{"formula": "HgAg2GeSe2Te2", "sg": "Fmm2", "case": "uniaxial ε_[100] = +3%, ε⊥ = 0", "xc": "SG4", "energy difference ΔE with respect to the unstrained lattice [meV/atom]": 4.677, "axial stress under uniaxial loading (tensile positive) [GPa]": 1.774}